Computed values

compound	symmetry	method	remark	top optical phonon [cm⁻¹]
LiScO2	#166	PBEsol+U	without LO-TO splitting	800